Compound; Symmetry; System; Functional; Result
GeSiC; P1; As substituting for Ge (site 3 of 4), 1 in 8; r2SCAN+SOC; density of states within about 0.4 eV of the Fermi level 0.165 states/eV per atom
HfMoSb; I4/mmm, No. 139; -; TPSS; density of states within about 0.4 eV of the Fermi level 0.387 states/eV per atom
Cs2MoBr6; Fm-3m; -; optPBE-vdW; "density of states within about 0.4 eV of the Fermi level 0.431 states/eV per atom; spin polarisation near the Fermi level 99.82 %; largest spin moment on one atom 1.680 μB"
Ir4Zn3Si; I4/mmm; -; HSE12; density of states within about 0.4 eV of the Fermi level 0.186 states/eV per atom